R3m γ-InSe with 2% As_Se (As concentration 3.4×10²⁰ cm⁻³), bulk layered crystal, periodic array of neutral dopants, site beside 3 In (in its layer's lower half, along z), at the undoped r2SCAN+rVV10 lattice, site symmetry 3m
functional: r2SCAN+rVV10
remark: not checked against measurements; another form is close in energy, and other methods may prefer it
linear lattice strain per dopant density: -2.63 Å³
calculated change in the band gap from the dopants' lattice strain alone: -0.075 eV

R3m γ-InSe with 2% P_Se (P concentration 3.4×10²⁰ cm⁻³), bulk layered crystal, periodic array of neutral dopants, site beside 3 In (in its layer's lower half, along z), at the undoped r2SCAN+rVV10 lattice, site symmetry 3m
functional: r2SCAN+rVV10
remark: not checked against measurements; another form is close in energy, and other methods may prefer it
linear lattice strain per dopant density: -4.53 Å³
calculated change in the band gap from the dopants' lattice strain alone: -0.069 eV

InAs (F-43m) with F on 3.12% of the As sites (5.6×10²⁰ cm⁻³), periodic array of neutral dopants, at the undoped r2SCAN+rVV10 lattice, site symmetry mm2
functional: DFT (r2SCAN)
remark: not checked against measurements
linear lattice strain per dopant density: -5.52 Å³
calculated change in the band gap from the dopants' lattice strain alone: 0.051 eV